First-principles data

crystal; symmetry; case; theory; result
Zr2Ti4NbN7; R-3m, #166; ε_biax = +0.5% in the (0001) plane; PBE; "D(E) averaged from about 0.4 eV below to about 0.4 eV above EF 0.412 states/eV per atom; strain energy Es 0.700 meV atom⁻¹; average of the two in-plane principal stresses (tension taken as positive) 2.272 GPa"
SnSi2; P3m1, #156; -; r²SCAN; D(E) averaged from about 0.4 eV below to about 0.4 eV above EF 0.071 states/eV per atom